Simulation summary

Q: What does DFT-PBE give for KScZr2O6 [P4/mmm]?
A: The lowest optical phonon at the zone centre (negative if imaginary) is -273.1 cm⁻¹.